formula & case & method & remark & isotropic ⁶⁹Ga hyperfine coupling a [MHz] & axial ⁶⁹Ga hyperfine coupling b (A∥ = a + 2b) [MHz] \\
\hline
GaN & nitrogen–nitrogen defect pair (N_i–N_i), charge +1, spin 1/2, about C1 symmetry, nucleus: Ga with 4 N at 1.91 to 1.96 Å, 2.45 Å from the atom with the most spin & PBEsol on HSE06 geometries & the isotropic part lacks core polarization & 51.8 & 3.08 \\